[RPBE] S diffusion along the coincidence interface of Rh(111) with Ta-terminated WC-type TaN(0001), matched at 16:13 surface cells, rotated by 13.9°, TaN strained by 1.5% and 1.5% (remark: the same calculation in r2SCAN missed its lab check; an idealized interface; may depend on the cell's width): ΔE(S_Rh–V_Rh) vs. the lowest-energy S configuration there = 0.31 eV